C17H19ClN2S (Pc) | r²SCAN+rVV10 | average atomic basin volume of carbon from Bader analysis 10.2 Å3 | average atomic basin volume of hydrogen from Bader analysis 6.0 Å3 | average atomic basin volume of nitrogen from Bader analysis 15.2 Å3 | average atomic basin volume of sulfur from Bader analysis 26.7 Å3 | average atomic basin volume of chlorine from Bader analysis 33.8 Å3
Ba4GeN4 (P-1, triclinic) | r2SCAN meta-GGA | electron effective mass 1.00 mₑ
AlAmTeO6 (P-31c, trigonal) | HSE06 hybrid DFT | calculated smallest direct band-gap energy E_g,dir 3.33 eV
Zn2GaPN4 (I-4) | r2SCAN meta-GGA | zz component of the Ga electric-field-gradient tensor in its principal axis system -2.45 ×10²¹ V/m² | asymmetry parameter of the electric field gradient at Ga 0.00 | magnitude of e²qQ/h at the Ga site 10.1 MHz | position of the highest-frequency peak in the gallium NQR spectrum 5.06 MHz | zz component of the P electric-field-gradient tensor in its principal axis system -0.21 ×10²¹ V/m² | asymmetry parameter of the electric field gradient at P 0.00
Cs2SeCl2F4 (I4/mmm) | HSE06 hybrid DFT | calculated smallest direct band-gap energy E_g,dir 3.48 eV | calculated band gap including spin-orbit coupling 3.46 eV
Fr4RuO4 (I4/m, tetragonal) | r²SCAN+rVV10 | convex hull distance ΔE_hull 0.0 meV atom⁻¹ | theoretical density 7.67 g/cm3 | E_form (SOC) -1.356 eV atom⁻¹
Ag6Te2Se (C2/c, monoclinic) | r²SCAN+rVV10 | formation enthalpy -0.03 eV atom⁻¹
RbTlSnS3 (Cmcm, orthorhombic) | r²SCAN+rVV10 shifted to the HSE06 gap | calculated optical absorption onset relative to E_g 0.41 eV | direct absorption edge (α = 10 μm⁻¹) 2.61 eV | α at 589 nm (direct transitions only) 0.00 per μm | ideal solar cell efficiency for a 0.5 μm thick absorber with direct absorption only 10.7 %